Relaxed structures from a DFT study of Cr on Si's site at the C core of the Frank partial of vacancy type in SiC (P63mc)

They can include metastable forms and reference structures, such as a clean host or a free molecule. Learned potentials proposed many of the starting structures, and made any amorphous part.

The defect in the dipole's cell (C360CrSi359, net moment 2 μB), relaxed in r2SCAN:
720
Lattice="15.9459 -19.0004 0.0069 16.0182 19.0004 0.1043 0 0 12.3107" pbc="T T T"
Si 19.473 -8.436 0.049
C 14.195 -6.482 0.049
C 21.252 -9 0.052
C 19.481 -6.548 0.071
Si 15.983 -5.926 0.067
Si 21.236 -5.868 0.074
C 16.032 -4.056 0.103
C 21.255 -4.002 0.094
C 10.705 -3.629 0.066
Si 17.797 -3.437 0.109
Si 12.578 -3.309 0.1
C 17.879 -1.564 0.15
C 9 2.824 0.125
Si 21.251 3.992 0.147
C 10.69 5.589 0.118
Si 7.118 5.738 0.069
C 16.012 5.928 0.124
C 21.277 5.854 0.107
Si 12.457 6.365 0.121
Si 17.771 6.571 0.116
C 7.126 7.646 0.066
C 12.467 8.246 0.098
C 17.768 8.463 0.091
Si 10.659 8.674 0.088
Si 15.99 9.075 0.091
C 10.662 10.557 0.066
C 12.769 -1.508 0.173
Cr 10.879 -1.066 0.205
Si 16.138 -0.935 0.159
Si 21.363 -0.914 0.151
C 16.134 0.93 0.193
Si 14.397 1.548 0.208
Si 19.544 1.551 0.223
C 14.299 3.407 0.164
C 19.496 3.422 0.157
Si 10.738 3.725 0.157
Si 16.035 4.055 0.154
C 11.07 0.848 0.304
C 21.281 0.916 0.305
Si 9.256 0.971 0.424
Si 6.343 0.233 1.23
C 4.482 -0.358 1.346
C 25.258 0.462 1.344
C 7.976 -3.319 1.408
C 2.62 -2.902 1.444
Si 4.447 -2.307 1.419
Si 0.784 0.324 1.425
C 16.779 -16.753 1.469
C 18.615 -14.201 1.52
C 13.232 -14.034 1.499
Si 15.03 -13.485 1.512
Si 20.405 -13.521 1.549
C 15.04 -11.566 1.542
C 9.731 -11.091 1.517
Si 13.284 -10.816 1.535
C 7.945 -8.377 1.499
Si 11.512 -8.133 1.535
C 6.158 -5.674 1.476
Si 7.961 -5.219 1.464
Si 24.231 -1.105 1.538
C 30.888 -0.306 1.536
Si 27.184 0.533 1.477
C 6.346 2.281 1.482
Si 2.661 2.877 1.47
C 20.4 -11.591 1.575
Si 18.607 -10.997 1.562
C 18.597 -9.097 1.581
C 13.263 -8.922 1.553
C 23.924 -8.754 1.601
Si 16.829 -8.455 1.576
Si 22.118 -8.31 1.596
C 16.844 -6.566 1.603
C 22.118 -6.441 1.61
C 11.516 -6.244 1.552
Si 18.611 -5.937 1.613
Si 13.341 -5.823 1.59
Si 23.865 -5.715 1.6
C 18.648 -4.064 1.642
C 13.4 -3.978 1.639
C 23.845 -3.894 1.597
Si 15.186 -3.411 1.65
Si 20.399 -3.406 1.642
Si 9.782 -2.982 1.637
Si 25.498 -2.979 1.592
C 29.107 -2.935 1.566
C 27.365 2.524 1.561
Si 29.186 3.029 1.574
Si 8.043 3.29 1.632
Si 23.879 3.804 1.577
C 8.031 5.204 1.617
C 23.934 5.651 1.588
Si 25.755 6.009 1.6
Si 9.778 6.086 1.647
Si 20.416 6.51 1.643
C 9.797 7.972 1.629
Si 7.982 8.367 1.606
C 15.122 8.419 1.635
C 20.417 8.392 1.622
Si 23.994 8.731 1.607
Si 13.328 8.936 1.632
Si 18.654 9.077 1.626
C 13.318 10.837 1.608
C 18.639 10.976 1.607
Si 11.509 11.293 1.602
Si 22.198 11.417 1.602
Si 16.855 11.632 1.604
C 11.494 13.21 1.589
C 16.836 13.554 1.583
Si 13.214 14.085 1.58
Si 18.632 14.173 1.576
Si 14.967 16.754 1.554
C 15.289 -1.55 1.703
C 20.496 -1.545 1.683
Si 13.557 -0.904 1.716
Si 18.737 -0.937 1.693
Si 16.965 1.562 1.732
C 11.682 3.3 1.706
C 16.9 3.438 1.696
C 22.095 3.362 1.69
Si 13.411 3.98 1.697
Si 18.644 4.056 1.691
C 13.372 5.833 1.664
C 18.643 5.932 1.658
Si 15.125 6.532 1.659
C 13.585 0.931 1.763
C 18.702 0.928 1.752
Si 11.838 1.477 1.804
C 9.84 -1.162 1.899
Si 22.17 1.516 1.882
C 8.718 -0.065 2.092
C 7.246 -0.547 2.638
Si 24.479 1.277 2.83
Si 7.164 -2.505 2.906
Si 3.559 0.305 2.919
C 14.039 -16.69 3.004
Si 15.871 -16.097 3.013
C 15.912 -14.171 3.047
Si 12.382 -13.293 3.043
Si 8.845 -7.841 3.04
C 8.829 -5.942 3.019
Si 5.306 -4.947 3.008
C 5.334 -3.004 2.97
C 1.712 -0.325 2.954
C 28.057 -0.269 3.039
C 3.583 2.236 3.001
Si 5.402 2.906 3.029
Si 17.711 -13.556 3.063
C 17.716 -11.637 3.093
C 12.383 -11.378 3.069
Si 15.941 -10.967 3.087
Si 21.264 -10.889 3.122
Si 10.637 -10.561 3.058
C 15.934 -9.072 3.108
C 21.252 -9 3.13
C 10.6 -8.667 3.068
Si 14.178 -8.361 3.1
Si 19.473 -8.436 3.126
Si 24.797 -8.046 3.141
C 14.195 -6.484 3.126
C 19.481 -6.548 3.149
C 24.799 -6.174 3.138
Si 15.983 -5.927 3.145
Si 10.657 -5.56 3.094
Si 26.52 -5.272 3.134
C 10.705 -3.696 3.145
Si 22.993 -3.319 3.136
C 26.493 -3.342 3.127
Si 28.156 -2.335 3.1
C 23.159 -1.422 3.11
Si 29.957 0.357 3.072
C 24.699 3.096 3.094
Si 26.544 3.329 3.111
C 5.382 4.868 3.081
C 26.601 5.252 3.135
Si 7.118 5.738 3.144
Si 23.076 6.334 3.138
C 7.127 7.647 3.142
C 23.077 8.21 3.145
C 10.662 10.557 3.143
C 21.302 10.849 3.144
C 15.972 10.98 3.147
Si 14.172 11.549 3.143
Si 19.535 11.587 3.141
C 14.144 13.492 3.123
C 19.523 13.507 3.12
Si 15.924 14.187 3.118
C 15.898 16.116 3.096
Si 17.721 16.75 3.085
Si 21.236 -5.868 3.152
C 16.034 -4.058 3.182
C 21.255 -4.002 3.172
Si 17.798 -3.437 3.188
Si 12.547 -3.327 3.177
C 17.881 -1.564 3.229
Si 16.142 -0.933 3.239
Si 21.363 -0.914 3.228
C 8.99 2.869 3.206
C 14.299 3.411 3.243
C 19.496 3.423 3.234
Si 10.738 3.738 3.232
Si 21.251 3.992 3.225
Si 16.036 4.057 3.232
C 10.691 5.597 3.194
C 16.012 5.93 3.202
C 21.278 5.854 3.184
Si 12.459 6.37 3.198
Si 17.772 6.571 3.194
C 12.468 8.249 3.175
C 17.768 8.464 3.169
Si 10.659 8.675 3.165
Si 21.32 8.959 3.156
Si 15.99 9.076 3.169
C 12.688 -1.504 3.257
Si 10.978 -0.862 3.327
C 16.135 0.932 3.273
Si 14.4 1.553 3.288
Si 19.545 1.552 3.3
C 11.041 0.922 3.378
C 21.281 0.916 3.382
Si 9.222 1.038 3.494
Si 6.339 0.232 4.309
C 4.482 -0.357 4.428
C 25.259 0.462 4.422
C 16.779 -16.752 4.547
Si 7.966 -5.217 4.54
C 7.994 -3.311 4.485
C 2.62 -2.902 4.522
Si 4.447 -2.306 4.498
Si 0.784 0.324 4.503
Si 2.661 2.877 4.548
C 18.616 -14.201 4.598
C 13.232 -14.034 4.577
Si 15.03 -13.486 4.59
Si 20.405 -13.52 4.627
C 15.041 -11.567 4.62
C 9.731 -11.092 4.594
Si 18.607 -10.997 4.64
Si 13.285 -10.818 4.613
C 13.264 -8.925 4.631
C 7.944 -8.381 4.578
Si 11.513 -8.14 4.614
C 11.518 -6.257 4.631
C 6.161 -5.671 4.554
C 29.107 -2.935 4.644
Si 24.231 -1.105 4.616
C 30.888 -0.306 4.614
Si 27.185 0.533 4.555
C 6.345 2.285 4.561
C 27.365 2.524 4.639
Si 14.967 16.754 4.632
C 20.4 -11.591 4.653
C 18.597 -9.097 4.658
C 23.924 -8.753 4.679
Si 16.829 -8.456 4.654
Si 22.118 -8.31 4.674
C 16.845 -6.567 4.68
C 22.118 -6.441 4.688
Si 18.611 -5.938 4.691
Si 13.339 -5.826 4.667
Si 23.865 -5.715 4.678
C 18.649 -4.065 4.719
C 13.397 -3.977 4.712
C 23.845 -3.894 4.675
Si 15.184 -3.415 4.725
Si 20.399 -3.406 4.719
Si 9.814 -3.002 4.689
Si 25.498 -2.979 4.669
Si 29.186 3.029 4.652
Si 8.037 3.309 4.715
Si 23.879 3.804 4.654
C 8.027 5.217 4.699
C 23.934 5.651 4.665
C 13.374 5.84 4.742
C 18.643 5.933 4.736
Si 25.755 6.009 4.678
Si 9.778 6.091 4.725
Si 15.127 6.535 4.737
Si 20.416 6.511 4.721
C 9.797 7.975 4.707
Si 7.982 8.368 4.684
C 15.123 8.421 4.713
C 20.418 8.393 4.699
Si 23.994 8.729 4.685
Si 13.328 8.938 4.709
Si 18.654 9.078 4.703
C 13.318 10.838 4.686
C 18.639 10.977 4.684
Si 11.509 11.294 4.68
Si 22.2 11.419 4.68
Si 16.855 11.632 4.682
C 11.494 13.21 4.667
C 16.837 13.555 4.661
Si 13.214 14.085 4.658
Si 18.633 14.174 4.654
C 15.281 -1.552 4.773
C 20.497 -1.545 4.761
Si 13.554 -0.913 4.796
Si 18.738 -0.937 4.771
C 13.574 0.928 4.833
C 18.704 0.928 4.83
Si 16.967 1.563 4.81
C 11.684 3.322 4.785
C 16.901 3.44 4.774
C 22.095 3.362 4.768
Si 13.415 3.99 4.775
Si 18.645 4.057 4.769
C 9.948 -1.175 4.896
Si 11.835 1.51 4.886
Si 22.171 1.516 4.96
C 8.765 -0.068 5.135
C 7.278 -0.554 5.695
Si 24.48 1.277 5.908
C 5.34 -3.001 6.046
Si 7.175 -2.505 5.979
C 1.712 -0.324 6.033
Si 3.56 0.305 5.998
C 14.039 -16.69 6.082
Si 15.871 -16.097 6.091
C 15.912 -14.171 6.125
Si 17.712 -13.556 6.14
Si 12.382 -13.293 6.121
C 12.383 -11.379 6.147
Si 10.637 -10.563 6.137
C 10.599 -8.671 6.147
Si 8.846 -7.844 6.117
C 8.831 -5.944 6.096
Si 5.309 -4.945 6.085
C 28.057 -0.269 6.117
Si 29.957 0.357 6.15
C 3.583 2.237 6.079
Si 5.402 2.907 6.107
C 17.716 -11.637 6.171
Si 15.942 -10.968 6.164
Si 21.264 -10.888 6.2
C 15.935 -9.072 6.185
C 21.252 -9 6.207
Si 14.178 -8.362 6.177
Si 19.473 -8.436 6.204
Si 24.797 -8.046 6.219
C 14.195 -6.484 6.203
C 19.481 -6.548 6.226
C 24.799 -6.174 6.216
Si 15.983 -5.928 6.222
Si 21.236 -5.868 6.23
Si 10.66 -5.566 6.17
Si 26.52 -5.272 6.212
C 21.255 -4.002 6.249
C 10.709 -3.704 6.22
Si 22.993 -3.319 6.213
C 26.493 -3.341 6.205
Si 28.156 -2.335 6.177
C 23.16 -1.422 6.187
C 24.699 3.096 6.171
Si 26.544 3.329 6.188
C 5.382 4.869 6.16
C 26.601 5.252 6.212
Si 7.117 5.744 6.225
Si 23.076 6.334 6.216
C 7.126 7.65 6.222
C 23.077 8.209 6.223
C 17.768 8.464 6.247
Si 10.659 8.676 6.244
Si 21.321 8.959 6.233
Si 15.991 9.077 6.247
C 10.662 10.558 6.221
C 21.302 10.85 6.221
C 15.972 10.981 6.225
Si 14.172 11.55 6.221
Si 19.536 11.588 6.219
C 14.144 13.492 6.2
C 19.525 13.508 6.197
Si 15.924 14.187 6.196
C 15.898 16.117 6.174
Si 17.721 16.751 6.163
C 16.032 -4.058 6.258
Si 17.797 -3.437 6.264
Si 12.55 -3.332 6.255
C 17.879 -1.564 6.304
C 12.696 -1.507 6.337
Si 16.138 -0.934 6.313
Si 21.364 -0.914 6.306
C 16.133 0.931 6.347
C 8.991 2.864 6.279
C 14.299 3.41 6.319
C 19.497 3.423 6.312
Si 10.738 3.744 6.312
Si 21.252 3.992 6.302
Si 16.037 4.057 6.309
C 10.69 5.602 6.274
C 16.013 5.93 6.279
C 21.278 5.854 6.262
Si 12.459 6.372 6.276
Si 17.772 6.572 6.271
C 12.468 8.251 6.253
Si 10.987 -0.862 6.387
Si 14.397 1.551 6.361
Si 19.546 1.552 6.378
C 11.05 0.925 6.45
C 21.282 0.916 6.46
Si 9.229 1.026 6.56
Si 6.355 0.232 7.383
C 4.49 -0.357 7.503
C 25.258 0.462 7.5
C 16.78 -16.752 7.625
C 6.162 -5.671 7.632
Si 7.967 -5.22 7.617
C 7.995 -3.313 7.562
C 2.622 -2.901 7.599
Si 4.451 -2.305 7.573
Si 0.784 0.324 7.581
Si 27.184 0.533 7.633
C 6.349 2.284 7.638
Si 2.662 2.877 7.626
C 18.616 -14.201 7.676
C 13.232 -14.034 7.655
Si 15.03 -13.486 7.668
Si 20.405 -13.521 7.705
C 15.041 -11.567 7.697
C 20.4 -11.591 7.731
C 9.731 -11.092 7.673
Si 18.607 -10.997 7.718
Si 13.285 -10.818 7.691
C 18.597 -9.097 7.736
C 13.265 -8.926 7.709
Si 16.829 -8.456 7.732
C 7.944 -8.382 7.656
Si 11.514 -8.142 7.692
C 11.519 -6.261 7.709
Si 13.34 -5.828 7.744
Si 25.498 -2.979 7.747
C 29.107 -2.935 7.721
Si 24.231 -1.105 7.694
C 30.889 -0.306 7.692
C 27.365 2.524 7.717
Si 29.186 3.029 7.73
Si 23.879 3.804 7.732
C 23.934 5.651 7.743
C 11.494 13.21 7.744
C 16.837 13.555 7.738
Si 13.214 14.085 7.736
Si 18.634 14.174 7.731
Si 14.967 16.755 7.709
C 23.924 -8.753 7.757
Si 22.118 -8.31 7.752
C 16.844 -6.567 7.758
C 22.118 -6.441 7.765
Si 18.611 -5.938 7.768
Si 23.865 -5.715 7.756
C 18.649 -4.065 7.796
C 13.399 -3.98 7.79
C 23.845 -3.894 7.753
Si 15.186 -3.416 7.802
Si 20.399 -3.406 7.796
Si 9.815 -3.006 7.755
C 15.285 -1.553 7.849
C 20.497 -1.545 7.837
Si 18.739 -0.937 7.846
Si 8.04 3.304 7.791
C 22.095 3.362 7.846
Si 18.645 4.057 7.846
C 8.029 5.213 7.777
C 13.374 5.84 7.819
C 18.643 5.933 7.814
Si 25.755 6.009 7.756
Si 9.778 6.09 7.806
Si 15.127 6.535 7.814
Si 20.416 6.51 7.799
C 9.797 7.975 7.786
Si 7.982 8.368 7.763
C 15.123 8.421 7.79
C 20.418 8.393 7.777
Si 23.994 8.728 7.763
Si 13.328 8.938 7.788
Si 18.654 9.078 7.781
C 13.318 10.838 7.764
C 18.64 10.977 7.762
Si 11.509 11.294 7.758
Si 22.2 11.418 7.757
Si 16.855 11.633 7.759
C 9.949 -1.175 7.935
Si 13.559 -0.914 7.872
C 13.578 0.928 7.909
C 18.703 0.928 7.906
Si 16.966 1.563 7.885
C 11.685 3.322 7.863
C 16.901 3.439 7.851
Si 13.416 3.99 7.853
Si 11.841 1.511 7.96
Si 22.171 1.516 8.038
C 8.769 -0.068 8.207
C 7.284 -0.559 8.772
Si 24.479 1.277 8.986
C 5.339 -3.003 9.122
Si 7.172 -2.51 9.055
C 1.714 -0.325 9.11
Si 3.563 0.305 9.074
C 14.038 -16.69 9.159
Si 15.871 -16.097 9.169
C 15.911 -14.171 9.202
Si 17.711 -13.556 9.218
Si 12.382 -13.293 9.199
C 17.716 -11.637 9.249
C 12.383 -11.378 9.225
Si 15.941 -10.967 9.242
Si 10.637 -10.562 9.216
C 10.6 -8.668 9.227
Si 8.845 -7.844 9.195
C 8.83 -5.945 9.174
Si 10.659 -5.568 9.245
Si 5.308 -4.947 9.163
C 28.057 -0.269 9.194
Si 29.957 0.357 9.227
C 3.584 2.236 9.156
Si 5.404 2.905 9.185
C 24.699 3.096 9.249
C 5.382 4.867 9.238
Si 17.722 16.751 9.239
Si 21.264 -10.889 9.278
C 15.934 -9.072 9.263
C 21.252 -9 9.285
Si 14.178 -8.362 9.255
Si 19.473 -8.436 9.282
Si 24.798 -8.046 9.297
C 14.196 -6.485 9.281
C 19.481 -6.548 9.304
C 24.799 -6.174 9.294
Si 15.983 -5.928 9.3
Si 21.236 -5.868 9.307
Si 26.52 -5.272 9.29
C 16.034 -4.059 9.335
C 21.255 -4.002 9.327
C 10.708 -3.706 9.29
Si 17.798 -3.437 9.341
Si 12.551 -3.332 9.333
Si 22.993 -3.319 9.291
C 26.493 -3.342 9.283
Si 28.156 -2.335 9.255
C 23.159 -1.422 9.265
Si 26.544 3.329 9.266
C 26.601 5.252 9.29
Si 7.118 5.738 9.304
C 21.278 5.854 9.34
Si 23.076 6.334 9.295
Si 17.772 6.571 9.349
C 7.127 7.647 9.301
C 12.468 8.248 9.331
C 23.077 8.21 9.302
C 17.768 8.464 9.324
Si 10.659 8.675 9.322
Si 21.32 8.958 9.311
Si 15.99 9.076 9.325
C 10.662 10.557 9.299
C 21.302 10.848 9.298
C 15.972 10.98 9.303
Si 14.172 11.549 9.298
Si 19.535 11.587 9.297
C 14.144 13.492 9.278
C 19.524 13.507 9.275
Si 15.925 14.187 9.273
C 15.898 16.117 9.251
C 17.884 -1.565 9.379
C 12.697 -1.509 9.411
Si 10.99 -0.863 9.431
Si 16.145 -0.933 9.388
Si 21.363 -0.914 9.384
C 16.136 0.932 9.423
Si 14.4 1.553 9.437
C 8.994 2.86 9.356
C 14.299 3.41 9.395
C 19.496 3.423 9.39
Si 10.741 3.735 9.394
Si 21.251 3.992 9.38
Si 16.036 4.056 9.386
C 10.691 5.596 9.354
C 16.012 5.929 9.357
Si 12.459 6.369 9.355
C 11.058 0.919 9.522
C 21.281 0.916 9.538
Si 19.544 1.551 9.455
Si 9.243 1.027 9.633
Si 6.354 0.229 10.463
C 7.977 -3.329 10.639
C 4.49 -0.359 10.58
C 25.258 0.462 10.577
C 16.78 -16.752 10.702
C 13.232 -14.034 10.733
Si 15.03 -13.485 10.745
C 7.945 -8.378 10.736
C 6.157 -5.677 10.71
Si 7.96 -5.227 10.694
C 2.621 -2.902 10.676
Si 4.449 -2.307 10.651
Si 0.784 0.324 10.657
Si 27.184 0.533 10.71
C 6.349 2.279 10.716
Si 2.662 2.877 10.703
C 18.615 -14.201 10.753
Si 20.405 -13.521 10.782
C 15.04 -11.566 10.775
C 20.4 -11.591 10.808
C 9.731 -11.091 10.751
Si 18.607 -10.997 10.795
Si 13.285 -10.816 10.768
C 18.597 -9.097 10.814
C 13.263 -8.922 10.787
C 23.924 -8.754 10.834
Si 16.829 -8.455 10.809
Si 22.118 -8.31 10.829
Si 11.512 -8.134 10.773
C 16.844 -6.566 10.836
C 22.118 -6.441 10.843
C 11.517 -6.245 10.792
Si 18.611 -5.937 10.846
Si 13.341 -5.825 10.822
Si 23.865 -5.715 10.833
C 23.845 -3.894 10.83
Si 9.793 -3.015 10.804
Si 25.498 -2.979 10.825
C 29.107 -2.935 10.799
Si 24.231 -1.105 10.772
C 30.889 -0.306 10.769
C 27.365 2.524 10.794
Si 29.186 3.029 10.807
Si 23.879 3.804 10.81
C 23.934 5.651 10.821
Si 25.754 6.009 10.834
Si 7.982 8.367 10.841
Si 23.994 8.73 10.842
C 13.318 10.837 10.841
C 18.639 10.976 10.839
Si 11.509 11.293 10.835
Si 22.198 11.416 10.836
Si 16.855 11.632 10.837
C 11.494 13.21 10.822
C 16.837 13.555 10.816
Si 13.214 14.085 10.814
Si 18.633 14.173 10.809
Si 14.967 16.754 10.787
C 18.648 -4.064 10.875
C 13.401 -3.979 10.864
Si 15.188 -3.412 10.878
Si 20.399 -3.406 10.875
C 15.295 -1.551 10.919
C 20.496 -1.545 10.916
C 9.86 -1.188 10.898
Si 13.568 -0.906 10.948
Si 18.737 -0.937 10.926
Si 8.044 3.29 10.874
C 11.683 3.296 10.945
C 16.9 3.438 10.929
C 22.095 3.362 10.923
Si 13.411 3.978 10.932
Si 18.644 4.056 10.924
C 8.031 5.204 10.857
C 13.371 5.832 10.897
C 18.643 5.932 10.892
Si 9.779 6.086 10.884
Si 15.125 6.532 10.892
Si 20.416 6.51 10.876
C 9.797 7.972 10.864
C 15.122 8.419 10.868
C 20.417 8.392 10.854
Si 13.328 8.936 10.865
Si 18.654 9.077 10.858
C 13.586 0.93 10.983
C 18.702 0.928 10.984
Si 16.965 1.562 10.964
Si 11.837 1.469 11.055
Si 22.17 1.516 11.115
C 8.773 -0.112 11.296
C 7.275 -0.574 11.854
Si 7.164 -2.519 12.136
Si 24.479 1.277 12.063
C 14.039 -16.69 12.237
Si 15.871 -16.097 12.246
Si 5.304 -4.95 12.241
C 5.333 -3.007 12.201
C 1.712 -0.325 12.186
Si 3.56 0.305 12.151
C 3.583 2.236 12.233
C 15.911 -14.171 12.28
Si 17.711 -13.556 12.296
Si 12.381 -13.292 12.276
C 17.715 -11.637 12.326
C 12.383 -11.378 12.303
Si 15.941 -10.967 12.32
Si 10.637 -10.561 12.292
C 15.934 -9.071 12.341
C 10.6 -8.668 12.303
Si 14.178 -8.36 12.333
Si 8.85 -7.837 12.273
C 8.837 -5.93 12.253
Si 10.662 -5.532 12.328
Si 28.156 -2.335 12.333
C 23.158 -1.422 12.343
C 28.057 -0.269 12.272
Si 29.957 0.357 12.305
Si 5.403 2.905 12.262
C 24.699 3.096 12.327
Si 26.544 3.329 12.344
C 5.381 4.867 12.314
C 15.898 16.116 12.328
Si 17.721 16.75 12.317
Si 21.264 -10.889 12.355
Si 24.798 -8.046 12.374
C 24.799 -6.175 12.371
Si 26.52 -5.272 12.367
Si 22.993 -3.319 12.369
C 26.493 -3.342 12.361
C 26.601 5.252 12.368
Si 23.075 6.334 12.372
C 23.077 8.209 12.379
Si 21.32 8.958 12.389
C 21.301 10.847 12.377
C 15.972 10.979 12.38
Si 14.172 11.549 12.376
Si 19.534 11.586 12.375
C 14.144 13.491 12.356
C 19.522 13.506 12.353
Si 15.924 14.187 12.351
